| formula | symmetry | method | MLIP-relaxed volume [Å3/atom] | ML-potential formation energy at its own relaxed geometry [eV/atom] | energy above the hull after geometry optimization with a machine-learning force field alone [meV/atom] |
|---|---|---|---|---|---|
| LiTi3Rh2Ga3 | P-62m, no. 189 | a learned potential, which relaxed it where DFT didn't | 14.71 | -0.581 | 61 |
| Mo2BeB2 | P4/mbm, no. 127 | a learned potential, which relaxed it where DFT didn't | 9.92 | -0.362 | 55 |
| HfIrZn | Cmcm | a learned potential, which relaxed it where DFT didn't | 16.70 | -0.778 | -90 |